Simulation summary

[DFT-r2SCAN] SrAuBi [I41md]: heat of formation = -0.76 eV per atom
[DFT-HSE06] IrSbP [P2_1/c], biaxially strained by +0.8% in the (001) plane: maximum distance from Ir to its first-shell neighbors = 2.825 angstrom, lattice strain Δd/d0 of the (001) planes = -0.402 %
[r²SCAN+D4] C6N6O3 [P21], at 6 GPa (remark: doubtful): electron effective mass = 2.17 m_0
[DFT (LDA)] K3NbO4 [I-42m] (remark: doubtful: it includes the strain energy of another functional's geometry): heat of formation = -2.42 eV per atom
[DFT (LDA)] Ca6HfS8 [Fm-3m], +1.5% uniaxial strain along [111]: theoretical energy gap = 2.08 eV
[DFT-HSE06] LaPd2Al2 [P4/nmm], biaxially strained by +1.5% in the (001) plane: elastic strain energy = 3.011 meV atom⁻¹, avg. in-plane stress (+ = tension) = 1.794 GPa
[PBEsol+D3] HgHF [P4/nmm]: mean atomic volume = 11.8 Å³ per atom
[PET-OMat-S (machine-learned potential)] HfTa3Cr4 [P4/mmm] (remark: without LO-TO splitting): highest phonon wavenumber at q = 0 (without LO–TO splitting) = 249 cm^-1
[DFT-PBEsol] 3C-silicon carbide [F-43m]: electron effective mass = 0.29 m_0; vs lab value: electron mass 0.345 m_e (cubic, average mass at X valley)
[SCAN+rVV10] CoRh2S4 [Fd-3m]: density of states within about 0.4 eV of the Fermi energy = 0.568 states/eV per atom
[DFT-HSE06] ScCuSe2 [R-3m]: bulk modulus B = 55 GPa
[BEEF-vdW] Mo2V2FeCoGa2 [P-4m2], fixed Mo2Mn2FeCoGa2 cell: magnetic moment per atom = 0.36 μB per atom